Computed values

B3LYP-D4/C-PCM predicts that the first transition state in the aqueous cleavage of the Si-Si bond of SiH3-SiH3 (a cluster model of silicon) by HO2⁻ (keeping its O-O bond) (3 further explicit waters, etchant at 1 mol/L, associative path; at this point: Si-O forms) has a r(Si–Si_leaving) of 2.346 angstrom, a magnitude of the imaginary wavenumber of 39 cm^-1, a silicon–oxygen separation along the forming bond of 2.178 angstrom and a forming bond–leaving group bond angle of 84 deg.

B3LYP-D4/C-PCM gives the first transition state in the aqueous oxidation of the Si-Si bond of Si(SiH3)(OH)F-SiH3 (a cluster model of silicon) by H2O2 (3 further explicit waters, etchant at 1 mol/L, multistep oxidation; at this point: Si-O forms and H transfer) a r(Si–Si_leaving) of 2.361 angstrom, a magnitude of the imaginary wavenumber of 470 cm^-1, a silicon–oxygen separation along the forming bond of 1.993 angstrom and a forming bond–leaving group bond angle of 87 deg.

B3LYP-D4/C-PCM predicts that the intermediate in the aqueous oxidation of the Si-Si bond of SiH(OH)-SiH2 in the ring SiH(OH)(SiH2)4 (a cluster model of amorphous silicon) by HO2⁻ (3 further explicit waters, etchant at 1 mol/L, multistep oxidation; at this point: adduct) has a r(Si–Si_leaving) of 2.353 angstrom.

B3LYP-D4/C-PCM predicts that the third transition state in the aqueous cleavage of the Si-Si bond of SiH3-SiH3 (a cluster model of silicon) by water (helped by NH3) (3 further explicit waters, etchant at 1 mol/L, associative path; at this point: H transfer) has a r(Si–Si_leaving) of 4.176 angstrom and a magnitude of the imaginary wavenumber of 498 cm^-1.